Simulation summary

* Cs2PbNb6Cl18 [R-3]: r²SCAN+rVV10 energy of formation -1.75 eV per atom